Simulation summary

## CV2 (P-3m1)
optB86b-vdW results
ρ_0 × λ (∥ c): 21.51 10⁻¹⁶ Ω m²

## TiNbB4 (P6/mmm), on the lattice of ZrTiB4
PBEsol results
ρ_0 × λ (∥ c): 9.410 10⁻¹⁶ Ω m²

## CdHfSc4 (P4/mmm)
r²SCAN results
ρ_0 × λ (∥ c): 32.01 10⁻¹⁶ Ω m²

## Ti2TaN3 (R32)
r²SCAN results
ρ_0 × λ (∥ c): 14.22 10⁻¹⁶ Ω m²